[PBEsol+DMFT] CrFeCoSn in No. 216: maximum long-time d-shell magnetic moment in the paramagnetic phase = 3.300 μB, maximum instantaneous local moment of a d shell = 3.601 μB
[PBEsol+DMFT] WVN in No. 156: maximum long-time d-shell magnetic moment in the paramagnetic phase = 0.258 μB, maximum instantaneous local moment of a d shell = 1.819 μB, quasiparticle mass enhancement factor m*/mb = 1.235
[PBEsol+DMFT] Ti2Ta3 in No. 12: maximum long-time d-shell magnetic moment in the paramagnetic phase = 0.232 μB, maximum instantaneous local moment of a d shell = 1.632 μB, quasiparticle mass enhancement factor m*/mb = 1.112
[PBEsol+DMFT] Mg4IrMn in No. 97: maximum long-time d-shell magnetic moment in the paramagnetic phase = 3.402 μB, maximum instantaneous local moment of a d shell = 3.518 μB
[PBEsol+DMFT] BaRu2BGe2 in No. 123: maximum long-time d-shell magnetic moment in the paramagnetic phase = 0.040 μB, maximum instantaneous local moment of a d shell = 1.436 μB, quasiparticle mass enhancement factor m*/mb = 1.052
[PBEsol+DMFT] TaRh2Zn in I4/mmm: maximum long-time d-shell magnetic moment in the paramagnetic phase = 0.000 μB, maximum instantaneous local moment of a d shell = 1.194 μB, quasiparticle mass enhancement factor m*/mb = 1.049
[PBEsol+DMFT] B20 NiSi in P213: maximum long-time d-shell magnetic moment in the paramagnetic phase = 0.033 μB, maximum instantaneous local moment of a d shell = 0.963 μB, quasiparticle mass enhancement factor m*/mb = 1.116
[PBEsol+DMFT] La2Rh2AlSi in P4mm: maximum long-time d-shell magnetic moment in the paramagnetic phase = 0.000 μB, maximum instantaneous local moment of a d shell = 1.187 μB, quasiparticle mass enhancement factor m*/mb = 1.021
[PBEsol+DMFT] γ′-Co4N, under biaxial strain of +2.4% in the (001) plane, other dimensions fixed: maximum long-time d-shell magnetic moment in the paramagnetic phase = 1.808 μB, maximum instantaneous local moment of a d shell = 1.949 μB
[PBEsol+DMFT] LiTaRuSi in No. 216: maximum long-time d-shell magnetic moment in the paramagnetic phase = 0.000 μB, maximum instantaneous local moment of a d shell = 1.456 μB
[PBEsol+DMFT] Ni4Cu3 in R3: maximum long-time d-shell magnetic moment in the paramagnetic phase = 0.278 μB, maximum instantaneous local moment of a d shell = 1.008 μB, quasiparticle mass enhancement factor m*/mb = 2.131
[PBEsol+DMFT] Co2NbSi2 in No. 69: maximum long-time d-shell magnetic moment in the paramagnetic phase = 0.105 μB, maximum instantaneous local moment of a d shell = 1.737 μB, quasiparticle mass enhancement factor m*/mb = 1.264